clean (100)-oriented TiN surface, surface N atom (bonded to 5 Ti, and to N of the adsorbate; level with the adsorbate-free surface's top heavy atom) beside reacted NF3 (split into N (on N and Ti) and 3 × F (on Ti)), θ = 0.86 nm⁻² / r²SCAN on r²SCAN+rVV10 geometries (remark: other products may be lower) / Bader charge of N (ground state) -1.20 e / Bader charge of N (with the core hole, counting its charge) -1.10 e
amorphous In-Ga oxide (In:Ga = 3:1), Ga atom (neighbours O at 1.79, 1.82 and 1.83 Å; H at 1.67 Å; nearest metal Ga at 3.06 Å; 1.67 Å from the defect) at an O vacancy holding one H (charge -1; as H on metal; the missing O was bonded to 2 In and 2 Ga; nearest metals Ga at 2.0 Å, In at 2.2 Å, In at 2.4 Å, Ga at 2.5 Å and Ga at 3.3 Å) / r²SCAN ΔSCF (remark: not checked against measurements; a learned potential made the glass; it may ionize in a larger cell; metals trap two of the electrons, and in HSE06 such forms are almost never as stable as charge +1; includes a lasting rearrangement of the glass; without the cell's charged background, about 0.2 eV higher per unit of positive charge) / core-level Ga 2p binding-energy shift (relative to its element's mean in the defect-free film) -0.11 eV
reaction CO* → C* + O* on IrSi(011) / non-spin-polarized r²SCAN+rVV10//rev-vdW-DF2 (remark: the same calculation in rev-vdW-DF2 missed its lab check; these minima needn't be the lowest) / forward barrier from the local minimum just before the transition state 2.050 eV / reverse barrier from the local minimum just after the transition state 0.316 eV
Ta adatom on the Si-terminated Ta2Si(211) surface (CuAl2 structure), ideal bulk termination / DFT (PBEsol) (remark: the same calculation in r2SCAN missed its lab check on pure metals' adatoms; its lowest form is Ta on Si's site plus Si adatom; another, rearranged cut of this plane is lower; this ideal face wouldn't be stable in equilibrium) / migration barrier (along [-111]) 1.37 eV / activation energy of diffusion, formation plus migration (along [-111], stoichiometric crystal at 300 °C) 2.38 eV / migration barrier counted from the lowest metastable state on its path (along [-111]) 0.49 eV / saddle-point energy relative to the unreconstructed defect (along [-111]) 0.97 eV / migration barrier (across [-111]) 2.37 eV / activation energy of diffusion, formation plus migration (across [-111], stoichiometric crystal at 300 °C) 3.38 eV
Gd-doped monoclinic ZrO2 (P21/c) with Gd on 6.25% of cation sites and charge-compensating vacancies on 1.56% of O sites, epitaxially strained to the (001) plane of the polar phase at 0% biaxial strain, in its own lowest-energy orientation, single Zr30Gd2O63 SQS / DFT (PBEsol) (remark: not checked against measurements) / energy relative to the polar Pca21 film -33.1 meV per formula unit
otherwise hydrogen-terminated 4H-SiC(000-1) surface, reaction H(g) + SiH3* → SiH2* + H2(g) (abstraction by a radical) at a surface C atom, an adjacent C capped with H, A_cell = 0.98 nm² / r²SCAN+rVV10 (remark: this method missed its lab check on barriers; the saddle may be that of another motion) / activation barrier (from the adsorbed state) 0.02 eV / transition-state energy (relative to the separated reactants) -0.08 eV / reverse barrier (from the adsorbed products) 0.69 eV / overall barrier (largest rise from any state to a later one, desorption included) 0.05 eV
a-In–Ga–Zn–O with cation ratio In:Ga:Zn = 4:1:1, O atom (bonded to 3 In and 1 Zn; to 2 In and 1 Zn without the defect; 3.82 Å from the defect) at an O vacancy holding one H (charge -1; as H on metal; the missing O was bonded to 3 In and 1 Zn; nearest metals Zn at 1.6 Å, In at 2.1 Å, In at 2.2 Å, In at 3.6 Å and In at 3.7 Å) / HSE06 on r²SCAN geometries (remark: such values missed their lab check; a learned potential made the glass; it may ionize in a larger cell; metals trap two of the electrons, and in HSE06 such forms are almost never as stable as charge +1; includes a lasting rearrangement of the glass) / quadrupole coupling C_Q of ¹⁷O -2.17 MHz
clean (110) surface of molybdenum in comparison with amorphous SiO2 bearing 4.1 OH per square nanometer, initial uptake of MoOCl4 after the inhibitor pyridine (100 Pa; a layer with a one-molecule gap in each cell wherever it stays), precursor supplied at 10 Pa / transition-state theory on r²SCAN+rVV10 (no better than guessing on published processes) (remark: this method missed its lab check on sticking probabilities; first steps on ideal surfaces, not a film's selectivity; one patch of a glass that a learned potential made; the slab has a lower form; this approach missed its lab check on selectivity; uptake on Mo(110) is rough) / log10 of the uptake rate on Mo(110) over that on SiO2 (250 °C) 1.2 / log10 of the uptake rate on Mo(110) over that on SiO2 (400 °C) 1.8 / log10 of the uptake rate on Mo(110) over that on SiO2 (550 °C) 2.3
gas-phase TeO2(OH) fragmenting into TeO(OH) and atomic oxygen / r²SCAN-D4//ωB97X-D3(BJ) (remark: not checked against measurements) / bond dissociation energy at 0 K 2.69 eV
amorphous oxide of In and Ga in the atomic ratio 2:1, In atom (neighbours O at 2.06, 2.12 and 2.12 Å; nearest metal In at 3.26 Å; 3.37 Å from the defect) with the most spin in its sphere at an O vacancy holding one H (charge 0; as H on metal; the missing O was bonded to 2 In and 1 Ga; nearest metals Ga at 1.9 Å, In at 2.2 Å, In at 2.3 Å, In at 3.4 Å and In at 3.5 Å) / LAK on r²SCAN geometries (remark: a learned potential made the glass; this form is never the stable one in HSE06) / net s spin on the atom (in its PAW sphere) 0.178 electrons / net p spin on the atom (in its PAW sphere) 0.098 electrons / net d spin on the atom (in its PAW sphere) -0.001 electrons
subsurface interstitial N under the Al-terminated θ-CuAl2(001) surface, 1.4 N atoms/nm², most stable site up to 2.15 Å deep / BEEF-vdW on rescaled rev-vdW-DF2 geometries (remark: the same calculation in rev-vdW-DF2 missed its lab check on pure metals) / absorption energy (N taken from gaseous NH3 minus 3/2 H2, negative if exothermic) 0.37 eV / energy relative to N on the surface 0.88 eV
NHNH* → NHN* + H* on Rh(211) / rev-vdW-DF2 / N-H distance in the transition state (breaking bond) 1.46 Å / magnitude of the transition state's imaginary frequency (rigid slab) 1192 cm-1 / net Bader charge on the adsorbate in the transition state -0.54 e / zero-point correction to the forward barrier -0.24 eV